Calculated properties

formula  space group  system  theory  remark  result
AlHfTaO6  P4_2nm  -  DFT-r2SCAN  -  magnetic moment 0.00 μB/atom
Rh2MoO6  P4_2/mnm  -  r²SCAN+U  -  largest atomic moment 0.69 μB; magnetisation 0.00 T; size of the spin polarisation at Fermi level 67 %
TiTaN3  R-3  -  TASK  -  calculated band gap 1.73 eV
LuCoGeO5  Pbam  -  DFT-r2SCAN  -  density 7.80 g/cm³; energy above competing phases 13 meV/atom; cohesive energy 5.74 eV/atom
Mn3SnSb  C2/m  -  DFT-r2SCAN  -  magnetic moment 0.00 μB/atom
MgGa2O4  Imma  interstitial H  r²SCAN, against HSE06's band edges  -  defect's donor level, below the conduction-band bottom 0.33 eV; defect's deepest level, from the nearer band edge 0.33 eV; defect's acceptor level, above the valence-band top 4.27 eV; formation energy of interstitial H⁺ at the valence-band top, from H2 gas -2.16 eV
Nd2MgSiO6  P2_1/c  -  DFT-HSE06  4f levels left out  calculated least direct gap 5.42 eV; calculated band gap with spin-orbit coupling 5.32 eV
BaHfSe3  Pnma  -  r²SCAN+rVV10  -  calculated band gap 1.20 eV
Bi2Mg8O11  Aem2  -  r²SCAN+U  -  magnetic moment 0.00 μB/atom
ZnSiAs2  P-42c  (102) surface  DFT-r2SCAN  may be polar  surface energy 0.80 J/m2
Th2Cu3Ag  P6/mmm  -  DFT-r2SCAN  -  bulk modulus 98 GPa
zinc-blende BP  F-43m  H_i  r²SCAN+rVV10  -  volume that one added H atom takes up 7.1 Å³; change of the cell's net moment with one H atom added 0.97 μB